We ran r²SCAN on tetragonal NaTbO2 (space group I4_1/amd) and found that its mean atomic volume is 14 Å^3/atom.